* W3Ru5B2 [P4/mbm], (210) surface: r2SCAN+rVV10 surface energy 3.07 J/m^2